{"compound": "Pb2CSn", "space_group": "No. 40", "system": "+1.5% (001) biaxial strain, out-of-plane dimension fixed", "method": "DFT (r2SCAN)", "mean distance to the nearest neighbour [Å]": 2.230, "shortest distance from Sn to its first shell of neighbours [Å]": 2.145, "longest distance from Sn to its first shell of neighbours [Å]": 2.145}
{"compound": "ordered In0.625Ga0.375As0.625Sb0.375", "space_group": "No. 160", "system": "+2.4% (0001) biaxial strain, out-of-plane dimension fixed", "method": "DFT (r2SCAN)", "mean distance to the nearest neighbour [Å]": 2.649, "shortest distance from As to its first shell of neighbours [Å]": 2.477, "longest distance from As to its first shell of neighbours [Å]": 2.701}
{"compound": "AlNi8", "space_group": "No. 139", "system": "lattice fixed to that of Cr8Al", "method": "DFT (PBEsol)", "mean distance to the nearest neighbour [Å]": 2.450, "mean distance from the Ni site to its 14 nearest neighbours [Å]": 2.620}
{"compound": "ordered In0.25Ga0.75TlSe2", "space_group": "No. 156", "system": "lattice fixed to that of InGa3Al4Se8", "method": "HSE06+D3", "mean distance to the nearest neighbour [Å]": 2.555, "mean distance from the Tl site to its 4 nearest neighbours [Å]": 2.636}
{"compound": "Sc3Cu2Li", "space_group": "P4/mmm", "system": "on the lattice of Sc3Cu2Zn", "method": "DFT (r2SCAN)", "mean distance to the nearest neighbour [Å]": 2.791, "mean distance from the Li site to its 8 nearest neighbours [Å]": 2.943}
{"compound": "MoC2", "space_group": "No. 191", "system": "lattice fixed to that of MoB2", "method": "DFT (r2SCAN)", "mean distance to the nearest neighbour [Å]": 1.966, "mean distance from the C site to its 3 nearest neighbours [Å]": 1.744}
{"compound": "Sc2O3", "space_group": "No. 12", "system": "strained +2.4% in shear between [001] and [010]", "method": "DFT (r2SCAN)", "mean distance to the nearest neighbour [Å]": 2.036, "shortest distance from Sc to its first shell of neighbours [Å]": 2.001, "longest distance from Sc to its first shell of neighbours [Å]": 2.372}
{"compound": "Mn7Ir", "space_group": "No. 225", "system": "uniaxial ε_[001] = +1%, ε⊥ = 0", "method": "DFT (PBEsol)", "mean distance to the nearest neighbour [Å]": 2.490, "shortest distance from Ir to its first shell of neighbours [Å]": 2.490, "longest distance from Ir to its first shell of neighbours [Å]": 2.502}
{"compound": "HfSnS3Te", "space_group": "No. 156", "system": "lattice fixed to that of SnPtS3Te", "method": "r2SCAN+rVV10", "mean distance to the nearest neighbour [Å]": 2.604, "mean distance from the Hf site to its 6 nearest neighbours [Å]": 2.544}
{"compound": "Fe2AlB2", "space_group": "Cmmm", "system": "+3.6% uniaxial strain along [100], other dimensions held", "method": "DFT (r2SCAN)", "mean distance to the nearest neighbour [Å]": 2.018, "shortest distance from B to its first shell of neighbours [Å]": 1.772, "longest distance from B to its first shell of neighbours [Å]": 1.772}
{"compound": "Hf2TaS3Se3", "space_group": "No. 8", "system": "lattice fixed to that of TaPt2S3Se3", "method": "r2SCAN+rVV10", "mean distance to the nearest neighbour [Å]": 2.520, "mean distance from the Hf site to its 6 nearest neighbours [Å]": 2.571}
{"compound": "Ti2TaS4Se2", "space_group": "No. 156", "system": "lattice fixed to that of TaHf2S4Se2", "method": "rev-vdW-DF2", "mean distance to the nearest neighbour [Å]": 2.536, "mean distance from the Ti site to its 6 nearest neighbours [Å]": 2.494}